{"compound": "CaBeAlPN4", "space_group": "P31", "method": "r²SCAN", "formation enthalpy [eV atom⁻¹]": -1.3}